Simulation summary

1. PtNbCs₄F₁₂ (No. 164): DFT-r2SCAN (remark: doubtful: it includes the strain energy of another functional's geometry) heat of formation -2.82 eV/atom
2. MoSeTe (No. 156), ordered, space group P3m1, 7% unlike pairs: PET-OMAD-S (machine-learned potential) (remark: doubtful: it includes the strain energy of another functional's geometry) heat of formation -0.45 eV/atom